formula  symmetry  theory  remark  maximum zone-center phonon frequency (no LO-TO splitting) [cm^-1]
rhombohedral NiGaF6 (nickel gallium fluoride)  R-3  GGA-PBEsol  doubtful; without LO-TO splitting  603
tetragonal Sc-Zr-Ag compound Sc2Zr2Ag  I4/mmm  GGA-PBEsol  without LO-TO splitting  186
BaCaBiBr  R-3m  PET-MAD-S 1.6 (machine-learned potential)  without LO-TO splitting  178
orthorhombic Fr-Pb-Bi compound FrPbBi  Imm2  PET-MAD-S 1.6 (machine-learned potential)  doubtful: it relaxed to a cell whose proportions differ from the given one's by over 8%; without LO-TO splitting  108